Computed values

formula  symmetry  case  method  remark  activation energy for vacancy-mediated diffusion at equilibrium, referenced to the most stable site [eV]
hexagonal Ru  P6<sub>3</sub>/mmc  Sb impurity  PBEsol on r2SCAN geometries  the same calculation in r2SCAN missed its lab check on differences between solutes  4.94